Computed values

Crystal, Symmetry, Case, Method, Remark, Gallium-69 contact hyperfine constant [MHz], Axial hyperfine coupling constant b of ⁶⁹Ga (with A∥ = a + 2b) [MHz]
GaP, -, "V_Ga, charge -2, spin 1/2, about C3v symmetry, nucleus: Ga with 4 P at 2.32 to 2.39 Å, 4.48 Å from the atom with the most spin, mean of 6 alike", r2SCAN on HSE06 geometries, the isotropic part lacks core polarization; in a test radical the isotropic part was over 25% off the all-electron value, -9.15, -0.30
beta-Ga2O3, C2/m, "interstitial O next to interstitial O, charge -1, spin 1/2, about Ci symmetry, nucleus: Ga with 4 O at 1.84 to 1.88 Å, 2.48 Å from the atom with the most spin, mean of 2 alike", r2SCAN on HSE06 geometries, this charge is never the stable one; the isotropic part lacks core polarization; in a test radical the isotropic part was over 25% off the all-electron value, -8.59, 0.86
wurtzite GaN, P63mc, "Mg on Ga's site, charge 0, spin 1/2, about C1 symmetry, nucleus: Ga with 4 N at 1.94 to 1.95 Å, 4.85 Å from the atom with the most spin", hybrid DFT (HSE06), may not be the lowest state of this charge; the cell is far too small for this state; the isotropic part lacks core polarization, -26.2, 0.88
GaAs, -, "(V_As–Hᵢ) defect complex, charge +1, spin 1/2, about Cs symmetry, nucleus: Ga with 4 As at 2.45 to 2.46 Å, 4.08 Å from the atom with the most spin", hybrid DFT (HSE06), this charge is never the stable one; the isotropic part lacks core polarization, 108, 6.63
InGaZnO4, P2/m, "Mg on Zn's site next to interstitial F, Ga and Zn ordered in rows, charge 0, spin 1/2, about C1 symmetry, nucleus: Ga with 5 O at 1.88 to 2.12 Å, 3.55 Å from the atom with the most spin", PBEsol on HSE06 geometries, "a lower, rearranged state exists; the isotropic part lacks core polarization", -30.3, 2.99